Calculated properties

compound  space group  functional  volume [A^3/atom]
orthorhombic Ag14Sb12O37  Imm2, #44  DFT (r2SCAN)  13
hexagonal Ni3Ga2Al  P-6m2, #187  DFT (r2SCAN)  14